Simulation summary

| formula | symmetry | theory | electron effective mass m* [m0] |
|---|---|---|---|
| Al5GaPAs2Sb3 | Cm | DFT (PBEsol) | 0.10 |